In6WO12 in R-3, -1.5% biaxial strain in the (0001) plane by r²SCAN (remark: without LO-TO splitting) => ω_max(Γ) 823 1/cm